DFT results

At the r2SCAN meta-GGA level, diffusion of Cl atoms along the Σ5 (310) symmetric tilt grain boundary ([001] tilt axis) in bcc W (remark: this method missed its lab check) shows an E(substitutional Cl) − E(most stable Cl state there) of 0.00 eV and an energy of interstitial or interstitialcy Cl above the most favourable Cl configuration there of 0.27 eV.
According to r2SCAN meta-GGA, Cl diffusion along the Σ13 (431)[-111] symmetric tilt grain boundary in fcc Cu (remark: this method missed its lab check) has an E(substitutional Cl) − E(most stable Cl state there) of 0.01 eV, a ΔE(Cl_Cu–V_Cu) vs. the lowest-energy Cl configuration there of 0.00 eV and an energy of interstitial or interstitialcy Cl above the most favourable Cl configuration there of 0.12 eV.